## B<sub>2</sub>CeRh<sub>2</sub> (Fddd)
r2SCAN results
average volume per atom: 14.8 Å³ per atom

## Au3AsSe3 (R3c), compare: mixture
LDA results
LDA equilibrium volume: 21.13 Å³ per atom
E<sub>form</sub> calculated within the LDA: 0.013 eV per atom